gas-phase dissociative ionization e⁻ + CuCp(SMe2) → CuCp + Me2S⁺ + 2 e⁻ | ωB97M-V//ωB97X-D3(BJ) (remark: not checked against measurements) | thermochemical threshold at 0 K 10.11 eV